At the optB88-vdW level, vanadium substituting for Mo (site 6 of 7) in Ti₃Mo₁₃ (Amm2, #38) (1 in every 26 substituted) (remark: doubtful: it includes the strain energy of another functional's geometry) shows a substitution energy of 0.0 eV.
At the r2SCAN level, a neutral Sn-on-Pb antisite defect (SnPb) (site 1 of 2) in SnPbS₂ (Pmmm, #47) (24-atom supercell, elemental reference states) shows a formation energy of 0.6 eV.